Q: What does PBEsol on HSE06 geometries give for the niobium-tin pair (NbHf–SnHf) in baddeleyite-type HfO2 (charge -2, spin 1/2, about C1 symmetry, nucleus: Hf with 7 O at 2.04 to 2.25 Å, 3.54 Å from the atom with the most spin)?
A: The Voronoi spin population of the atom is 0.004 electrons.